Calculated properties

1. ZrWC2 (space group R-3m), Nb substituting for Zr, 1 in 7: DFT-LDA density of states within about 0.4 eV of the Fermi level 0.318 states/eV per atom
2. HfSnTe2Se2, sheet: GGA-PBEsol density of states within about 0.4 eV of the Fermi level 0.295 states/eV per atom
3. copper, neutral interstitial hydrogen atom, periodic cell with 27 atoms: GGA-PBEsol density of states within about 0.4 eV of the Fermi level 0.284 states/eV per atom
4. orthorhombic ordered Zr0.25Ti0.75N (space group Cmmm), vanadium incorporated on the zirconium sublattice, site fraction 1/4: GGA-PBE density of states within about 0.4 eV of the Fermi level 0.429 states/eV per atom, spin polarisation near the Fermi level -0.12 %, net spin moment of the cell 0.514 μB, largest spin moment on one atom 0.657 μB
5. hexagonal WNbSe4 (space group P-6m2), vanadium incorporated on the tungsten sublattice, site fraction 1/4: rVV10 (remark: doubtful) density of states within about 0.4 eV of the Fermi level 0.547 states/eV per atom
6. trigonal MoTiS3Se (space group P3m1), neutral missing titanium atom, periodic cell with 24 atoms: r²SCAN (remark: doubtful) density of states within about 0.4 eV of the Fermi level 0.084 states/eV per atom
7. Pt3TeSe5 (space group P3m1), P substituting for Se (site 3 of 5), 20% P: r2SCAN+rVV10 (remark: doubtful: the average over energy may be far from the value at the Fermi level itself, and can even change the other way) density of states within about 0.4 eV of the Fermi level 0.270 states/eV per atom
8. Ir4In5Ga3 (space group P-43m): DFT-LDA density of states within about 0.4 eV of the Fermi level 0.479 states/eV per atom
9. hexagonal tungsten mononitride (10-10) surface (space group P6_3mc), t_film = 7.5 Å: GGA-PBE density of states within about 0.4 eV of the Fermi level 0.560 states/eV per atom
10. Hf2Ti3CN4 (space group R3m): GGA-PBEsol density of states within about 0.4 eV of the Fermi level 0.344 states/eV per atom
11. cubic Pd3NaO4 (space group Pm-3n), hafnium incorporated on the sodium sublattice, site fraction 1/4: GGA-PBE density of states within about 0.4 eV of the Fermi level 0.248 states/eV per atom
12. rhombohedral ordered Zr0.5Ti0.5N (space group R-3m), neutral missing nitrogen atom (next to 3 Ti and 3 Zr), periodic cell with 32 atoms: r²SCAN density of states within about 0.4 eV of the Fermi level 0.360 states/eV per atom
13. tetragonal VNb2CN2 (space group I4/mmm), neutral missing carbon atom, periodic cell with 30 atoms: GGA-PBEsol density of states within about 0.4 eV of the Fermi level 0.516 states/eV per atom
14. rhombohedral ordered Ga0.5Al0.5 (space group R-3m), tin incorporated on the gallium sublattice, with 12.5% tin: GGA-PBE (remark: doubtful: the k-mesh, or the interpolation on it, may be too coarse) density of states within about 0.4 eV of the Fermi level 0.408 states/eV per atom
15. trigonal GaIn2Te3 (space group P-3m1): SCAN density of states within about 0.4 eV of the Fermi level 0.388 states/eV per atom
16. tetragonal Nb2Ti2CN3 (space group I4/mmm), tantalum incorporated on the niobium sublattice, site fraction 1/8: GGA-PBEsol density of states within about 0.4 eV of the Fermi level 0.430 states/eV per atom
17. tetragonal GaMnGe (space group P4/nmm), titanium incorporated on the manganese sublattice, with 25% titanium: GGA-PBE density of states within about 0.4 eV of the Fermi level 0.438 states/eV per atom, spin polarisation near the Fermi level 17.01 %, net spin moment of the cell 6.611 μB, largest spin moment on one atom 2.360 μB
18. WHfS2Te2 (space group P-6m2), neutral S vacancy, 24-atom cell: rev-vdW-DF2 density of states within about 0.4 eV of the Fermi level 0.352 states/eV per atom
19. cubic ZnAg3 (space group Pm-3m), neutral missing zinc atom, periodic cell with 32 atoms: revPBE+D3(BJ) density of states within about 0.4 eV of the Fermi level 0.282 states/eV per atom
20. Hf3S2Se3Te (space group P3m1), P substituting for S (site 2 of 2), 1 in 8: PBE+D3(BJ) (remark: doubtful: the average over energy may be far from the value at the Fermi level itself, and can even change the other way) density of states within about 0.4 eV of the Fermi level 0.182 states/eV per atom
21. cubic Co4MoHf (space group F-43m), neutral cobalt on the molybdenum site, periodic cell with 24 atoms: GGA-PBEsol density of states within about 0.4 eV of the Fermi level 1.564 states/eV per atom, spin polarisation near the Fermi level -15.92 %, net spin moment of the cell 10.04 μB, largest spin moment on one atom 1.461 μB
22. trigonal W3NbS7Se (space group P3m1), neutral missing sulfur atom (site 7 of 7), periodic cell with 36 atoms: r2SCAN+D3(BJ) (remark: doubtful: the average over energy may be far from the value at the Fermi level itself, and can even change the other way) density of states within about 0.4 eV of the Fermi level 0.171 states/eV per atom
23. monoclinic ordered Ta0.5Nb0.5P (space group Cm), neutral missing tantalum atom (site 1 of 3), periodic cell with 36 atoms: r²SCAN density of states within about 0.4 eV of the Fermi level 0.352 states/eV per atom
24. Pt3Al (space group I4/mcm), Ge substituting for Al, 1 in 8: r²SCAN density of states within about 0.4 eV of the Fermi level 0.478 states/eV per atom
25. monoclinic ordered Zr0.2Ti0.8N (space group C2/m), neutral missing titanium atom (site 1 of 2), periodic cell with 30 atoms: GGA-PBEsol density of states within about 0.4 eV of the Fermi level 0.310 states/eV per atom
26. cubic Ni7Cu (space group Fm-3m): GGA-PBEsol density of states within about 0.4 eV of the Fermi level 1.452 states/eV per atom, spin polarisation near the Fermi level -55.73 %, largest spin moment on one atom 0.601 μB
27. monoclinic Pd2BaAs2 (space group P2/m), neutral missing palladium atom, periodic cell with 30 atoms: GGA-PBEsol density of states within about 0.4 eV of the Fermi level 0.412 states/eV per atom
28. trigonal NbSi2C3 (space group P3m1), neutral silicon on the niobium site, periodic cell with 24 atoms: GGA-PBE density of states within about 0.4 eV of the Fermi level 0.261 states/eV per atom
29. rhombohedral ordered InP0.5Sb0.5 (space group R3m), lead incorporated on the indium sublattice (next to 3 P and 1 Sb), site fraction 1/14: PBE+D3(BJ) (remark: doubtful) density of states within about 0.4 eV of the Fermi level 0.148 states/eV per atom
30. Mo6IrPt (space group Pm-3), Cu substituting for Pt, 1 in 4: GGA-PBEsol density of states within about 0.4 eV of the Fermi level 1.008 states/eV per atom
31. Zr2WMoS8 (space group P3m1), neutral S vacancy (site 4 of 8), 36-atom cell: RPBE (remark: doubtful: the average over energy may be far from the value at the Fermi level itself, and can even change the other way) density of states within about 0.4 eV of the Fermi level 0.200 states/eV per atom
32. trigonal MoNbSSe3 (space group P3m1), neutral missing niobium atom, periodic cell with 24 atoms: PBE+D2 density of states within about 0.4 eV of the Fermi level 0.250 states/eV per atom